Simulation summary

Na2HfI6 (space group R-3) by r2SCAN+rVV10 → formation energy -1.23 eV/atom
PbBeF6 (space group P21/c) by DFT-HSE06 → theoretical band-gap energy 5.09 eV